Calculated properties

With r2SCAN meta-GGA, we obtain for a Zn atom (bonded to 4 O; to 5 O without the defect; 3.96 Å from the defect) at an O vacancy holding one H (charge +1; as H on metal; the missing O was bonded to 1 In and 2 Ga; nearest metals Ga at 1.5 Å, Ga at 2.0 Å, In at 2.5 Å, In at 3.2 Å and Ga at 3.6 Å) in a-InGaZnO$_{4}$ obtained at a quenching rate of 3 K ps⁻¹ (remark: such values missed their lab check; a learned potential made the glass; includes a lasting rearrangement of the glass) a ⁶⁷Zn NMR quadrupolar coupling parameter C_Q of -25.8 MHz and an EFG asymmetry parameter η of 0.75.